When monoclinic Cd₃TeSe₂ (space group C2) is calculated with BEEF-vdW (remark: doubtful: it includes the strain energy of another functional's geometry), the CdTe–CdSe mixing energy (P3121 endmembers as reference) is 11.27 meV per atom.